Ti substituting for Ni at the coincidence interface of Si-terminated NiSi2(111) with O-terminated α-quartz SiO2(0001), substituting for Ni 1.3 Å from the interface plane, one solute atom per 0.88 nm², matched at 7:4 surface cells, rotated by 19.1°, SiO2 strained by 2.4% and 2.4%
functional: DFT-r2SCAN
remark: not checked against measurements; an idealized interface, with no sites tried inside the SiO2; the partner has distorted; the two sides sheared, so it depends on the coverage
segregation energy from its most stable form, off the lattice sites beside an empty Ni site, in bulk NiSi2 (negative if bound): -1.95 eV